Calculated properties

- ordered W0.75Mo0.25Ge0.25Si1.75 (space group P4mm, no. 99): PBEsol+DMFT calculated energy band gap 0.00 eV
- TaRh2 (space group Cmmm), +0.8% biaxial strain in the (001) plane: HSEsol+SOC calculated energy band gap 0.00 eV
- GaAlTeS (space group P3m1), -0.8% biaxial strain in the (0001) plane: DD-r2SCANH calculated energy band gap 1.72 eV
- Ag3Ga (space group P-6m2): DFT (LDA) calculated energy band gap 0.00 eV